compound & system & functional & remark & result \\
\hline
bare α-Al2O3 (0001) substrate & surface O atom (bonded to 5 Al; 2.2 Å below the adsorbate-free surface's top heavy atom; one of 2 alike) beside reacted AlEt3 (split into C2H5Al (on O) and 2 × C2H5 (on Al)), surface concentration Γ = 0.73 nm⁻² & r2SCAN ΔSCF on r2SCAN+rVV10 geometries & its lab check passed, but had no case like this; other products may be lower & BE(O 1s) relative to E_vac of the surface prior to adsorption (single-line experimental calibration) 535.73 eV; ΔBE(O 1s) vs. the substrate peak 0.39 eV; O 1s CLS in the initial-state approximation, relative to the substrate peak 0.43 eV; final-state relaxation term in BE(O 1s) − BE(substrate O 1s) -0.04 eV \\
dried amorphous SiO2, with strained, exposed Si and 1.4 free OH per nm² & surface O atom (bonded to Si, and to Zr of the adsorbate; 0.6 Å below the adsorbate-free surface's top heavy atom) beside reacted ZrCp(NMe2)3 (split into C9H17N2Zr (on O) and C2H6N (on Si)), coverage 0.69 per nm² & r2SCAN ΔSCF on r2SCAN+rVV10 geometries & its lab check passed, but had no case like this; one small patch, and a learned potential made the glass; the surface is metastable, as it has a lower form; other products may be lower & BE(O 1s) relative to E_vac of the surface prior to adsorption (single-line experimental calibration) 536.12 eV; ΔBE(O 1s) vs. the substrate peak -2.05 eV; O 1s CLS in the initial-state approximation, relative to the substrate peak -1.20 eV; final-state relaxation term in BE(O 1s) − BE(substrate O 1s) -0.85 eV \\
bare, unpassivated (-111) surface of the monoclinic polymorph of HfO2 & O atom (in HO2; bonded to H and O, and to Hf of the surface) of reacted H2O2 (split into HO2 (on Hf) and H (on O)), surface concentration Γ = 0.76 nm⁻² & r2SCAN ΔSCF on r2SCAN+rVV10 geometries & its lab check passed, but had no case like this; other products may be lower; less sure, as electrons probably drifted into a level that the hole pulls down & BE(O 1s) relative to E_vac of the surface prior to adsorption (single-line experimental calibration) 538.77 eV; ΔBE(O 1s) vs. the substrate peak 3.28 eV; final-state relaxation term in BE(O 1s) − BE(substrate O 1s) 0.78 eV \\
bare TiN(100) & O atom (bonded to C, and to Ti of the surface) of intact adsorbed MeCHO, coverage 0.86 per nm² & r2SCAN ΔSCF on r2SCAN+rVV10 geometries & its lab check passed, but had no case like this & binding energy E_b of the oxygen 1s level with respect to the Fermi energy after calibration to one experimental line 530.51 eV \\